DFT results

Sr2HfPbO6 in I4/m by PBE -> formation enthalpy -2.54 eV atom⁻¹
hexagonal lithium titanium molybdenum oxide Li2TiMoO4 in P-6m2 by PBEsol -> formation enthalpy -2.30 eV atom⁻¹
rhombohedral bismuth ruthenium iron oxide BiRuFe2O6 in R3 by PBE -> formation enthalpy -1.03 eV atom⁻¹
δ-WN in P-6m2 by rSCAN -> formation enthalpy -0.20 eV atom⁻¹ [experiment: formation enthalpy = -24.5 kJ/mol (δ, WC-type, 298 K)]
orthorhombic tungsten titanium oxide WTiO4 in Cmmm by PBEsol -> formation enthalpy -2.50 eV atom⁻¹
Cs2Rb2Cl3Br in P4mm by PBE+D4 -> formation enthalpy -2.03 eV atom⁻¹
hexagonal TaSTe in P-6m2 by LDA -> formation enthalpy -0.76 eV atom⁻¹
hexagonal tantalum niobium phosphide Ta2NbP3 in P-62c by vdW-DF (remark: doubtful: it includes the strain energy of another functional's geometry) -> formation enthalpy -0.34 eV atom⁻¹
C15 ZrZn2 in Fd-3m by PBEsol -> formation enthalpy -0.31 eV atom⁻¹ [experiment: formation enthalpy = -148 kJ/mol (298 K)]
hexagonal Rh-Co compound RhCo in P-6m2 by rSCAN (remark: doubtful: it includes the strain energy of another functional's geometry) -> formation enthalpy 0.01 eV atom⁻¹
tetragonal barium ruthenium titanium oxide Ba3RuTi2O9 in P4/mmm by revPBE (remark: doubtful: it includes the strain energy of another functional's geometry) -> formation enthalpy -2.60 eV atom⁻¹
monoclinic IrNi3GeSi3 in Pm by SevenNet-0 (machine-learned potential) -> formation enthalpy -0.50 eV atom⁻¹